Computed values

trigonal MgHgSeTe (space group P3m1); DFT-r2SCAN (remark: doubtful: it includes the strain energy of another functional's geometry); ΔH<sub>f</sub> -0.69 eV per atom
Pt4GeSn (space group P-6m2); rSCAN; ΔH<sub>f</sub> -0.25 eV per atom
monoclinic Fe<sub>2</sub>Te<sub>3</sub>O<sub>8</sub> (space group C2/c); PBE+U; ΔH<sub>f</sub> -1.57 eV per atom
cubic Nb₆AlBi (space group Pm3̄); PET-OMAD-S (machine-learned potential); ΔH<sub>f</sub> -0.11 eV per atom
ZrRuBi (space group P-62m); DFT-PBEsol; ΔH<sub>f</sub> -0.14 eV per atom
monoclinic Tl<sub>5</sub>Ga<sub>3</sub> (space group C2/m); PET-OMAD-S (machine-learned potential) (remark: doubtful: it relaxed to a cell whose proportions differ from the given one's by over 8%); ΔH<sub>f</sub> 0.11 eV per atom
orthorhombic Sr₂InVS₆ (space group Pmm2); DFT-PBEsol; ΔH<sub>f</sub> -1.18 eV per atom
alpha-GaAsO<sub>4</sub> (space group P3<sub>1</sub>21); SevenNet-0 (machine-learned potential); ΔH<sub>f</sub> -1.51 eV per atom; vs expt.: formation enthalpy -240.6 kcal/mol, or -1.739 eV/atom (298 K)
orthorhombic Hf<sub>2</sub>TiSiO<sub>8</sub> (space group Cmm2); DFT-PBE; ΔH<sub>f</sub> -3.10 eV per atom
3C-SiC (space group F-43m); WC; ΔH<sub>f</sub> -0.27 eV per atom; vs expt.: formation enthalpy -65.3 kJ/mol (cubic, beta, 298.15 K)
orthorhombic Hf<sub>3</sub>V<sub>2</sub>N<sub>5</sub> (space group Immm); MACE-MPA-0 (machine-learned potential); ΔH<sub>f</sub> -1.49 eV per atom
rhombohedral AgCu<sub>7</sub>O<sub>4</sub> (space group R-3m); DFT-PBE; ΔH<sub>f</sub> -0.35 eV per atom
hexagonal MgCuO₂ (space group P6̄m2); DFT (LDA); ΔH<sub>f</sub> -1.72 eV per atom
Sr2Ag2CTe (space group P-6m2); PET-OMat-S (machine-learned potential); ΔH<sub>f</sub> 0.03 eV per atom
orthorhombic BaSrTi<sub>2</sub>O<sub>6</sub> (space group Pmm2); SevenNet-0 (machine-learned potential); ΔH<sub>f</sub> -3.16 eV per atom
NaInO (space group F-43m); r²SCAN+D3(BJ) (remark: doubtful: it includes the strain energy of another functional's geometry); ΔH<sub>f</sub> -0.70 eV per atom
monoclinic TaW<sub>5</sub>Mo<sub>2</sub> (space group Pm); MACE-MPA-0 (machine-learned potential); ΔH<sub>f</sub> -0.05 eV per atom
orthorhombic V<sub>5</sub>Fe<sub>5</sub>Si<sub>6</sub> (space group Amm2); DFT-PBE; ΔH<sub>f</sub> -0.48 eV per atom
hexagonal Co<sub>3</sub>Ge<sub>2</sub> (space group P-6m2); PET-OMat-S (machine-learned potential); ΔH<sub>f</sub> -0.10 eV per atom
cubic Na<sub>2</sub>TaNbO<sub>6</sub> (space group Fm-3m); DFT-PBEsol; ΔH<sub>f</sub> -2.65 eV per atom
ZnMnSSe (space group R3m); DFT-PBEsol; ΔH<sub>f</sub> -0.42 eV per atom
rhombohedral InGaNAs (space group R3m); MS2; ΔH<sub>f</sub> 0.21 eV per atom
trigonal As<sub>2</sub>SbTe<sub>3</sub> (space group P3m1); vdW-DF-C09 (remark: doubtful: it includes the strain energy of another functional's geometry); ΔH<sub>f</sub> -0.04 eV per atom
rhombohedral MgSnN<sub>2</sub> (space group R3m); PET-OMAD-S (machine-learned potential); ΔH<sub>f</sub> -0.34 eV per atom